{"formula": "Ag3PSe4", "sg": "Pmn2_1", "xc": "DFT-HSE06", "formation energy per atom [eV per atom]": -0.2}
{"formula": "LiErCl4", "sg": "P2/c", "xc": "r2SCAN+rVV10", "formation energy per atom [eV per atom]": -2.5}
{"formula": "Fe2Al4Si5O18", "sg": "Cccm", "xc": "r2SCAN+U", "formation energy per atom [eV per atom]": -3.0, "observed": "formation enthalpy = -2019.7 kcal/mol (ferrocordierite)"}
{"formula": "Ti6ZnSn", "sg": "P-6m2", "xc": "DFT-r2SCAN", "formation energy per atom [eV per atom]": -0.2}
{"formula": "NaZn2GaTe4", "sg": "I-4", "xc": "DFT-r2SCAN", "formation energy per atom [eV per atom]": -0.6}
{"formula": "Ni5InAs", "sg": "P4/mmm", "xc": "DFT-r2SCAN", "formation energy per atom [eV per atom]": -0.2}
{"formula": "SrAs2O6", "sg": "P-31m", "xc": "DFT-PBEsol", "formation energy per atom [eV per atom]": -1.9}
{"formula": "CuBTeSe", "sg": "Cc", "xc": "DFT-r2SCAN", "formation energy per atom [eV per atom]": 0.0}
{"formula": "Rh3Te8", "sg": "R-3", "xc": "DFT-r2SCAN", "formation energy per atom [eV per atom]": -0.4}
{"formula": "ScCoP", "sg": "Pnma", "xc": "DFT-r2SCAN", "formation energy per atom [eV per atom]": -1.1}
{"formula": "HoPtSn", "sg": "P-62m", "xc": "DFT-r2SCAN", "formation energy per atom [eV per atom]": -1.2}
{"formula": "YPd2Si2", "sg": "I4/mmm", "xc": "DFT-PBEsol", "formation energy per atom [eV per atom]": -1.0}
{"formula": "Pd7BiAs2", "sg": "I4/mmm", "xc": "DFT-r2SCAN", "formation energy per atom [eV per atom]": -0.3}
{"formula": "ZrPdSi", "sg": "Pnma", "xc": "DFT-r2SCAN", "formation energy per atom [eV per atom]": -1.0}
{"formula": "BiCdSe2Br", "sg": "Pnma", "xc": "HSE06+D3", "formation energy per atom [eV per atom]": -0.7}
{"formula": "Ag2CrO2", "sg": "P-3m1", "xc": "r2SCAN+U", "formation energy per atom [eV per atom]": -1.3}
{"formula": "InGeTe3", "sg": "R-3", "xc": "r2SCAN+rVV10", "formation energy per atom [eV per atom]": -0.3}
{"formula": "Sn2Sb2Te5", "sg": "P-3m1", "xc": "r2SCAN+rVV10", "formation energy per atom [eV per atom]": -0.2}
{"formula": "Mn6FeRh", "sg": "P4/mmm", "xc": "DFT-r2SCAN", "formation energy per atom [eV per atom]": -0.1}
{"formula": "Na2Ga7Ge", "sg": "P-4m2", "xc": "DFT-r2SCAN", "formation energy per atom [eV per atom]": -0.1}
{"formula": "Mg2InSn3", "sg": "Cmmm", "xc": "DFT-r2SCAN", "formation energy per atom [eV per atom]": 0.0}
{"formula": "NaSbS2", "sg": "C2/m", "xc": "HSE06+D3", "formation energy per atom [eV per atom]": -0.8}
{"formula": "Ti3ZnO", "sg": "Cmcm", "xc": "DFT-r2SCAN", "formation energy per atom [eV per atom]": -1.3}
{"formula": "Ge2Te3", "sg": "C2/m", "xc": "rev-vdW-DF2", "formation energy per atom [eV per atom]": 0.1}